Compound; Space group; System; measured; Functional; Result
chalcopyrite MgGeP2(1 1 0) surface; -; 8.2 Å film; -; GGA-PBE; electron affinity 4.36 eV
In4Ga2Se5S; -; neutral Ga-on-In antisite (site 2 of 4) in a sheet, 36-atom cell; -; HSE06@PBE; "calculated widest band gap in the vicinity of the Fermi level 2.473 eV; calculated energy separation between the highest filled and lowest empty states 2.473 eV"
Au; Fm-3m; -; density 19.3 g/cm³ (native gold); GGA-PBE; "mass density 18.23 g/cm³; mean bond length at the Au site for 12-fold coordination 2.938 Å"
rock-salt NbC(0 0 1) surface; Fm-3m; 13.4 Å film; NbC (Fm-3m): mean surface energy 2.35 J/m²; MEAM (force field); surface energy per unit area 2.46 J/m^2